Within DFT (r2SCAN), Cd_Sc (next to 12 Co, 1 Sc and 3 Zr) in rhombohedral Sc3ZrCo8 (R3m) (1 in every 9 substituted) (remark: doubtful: the cells may be in different spin or electronic states, so their differences needn't come from the stated change) is found to have an avg. dopant–NN distance (16 neighbors) of 2.882 Å. Within DFT (r2SCAN), Ba substituting for Sr in Sr2Ag4GaSn3 (C222) (1 in 6) is found to have an avg. dopant–NN distance (16 neighbors) of 3.651 Å.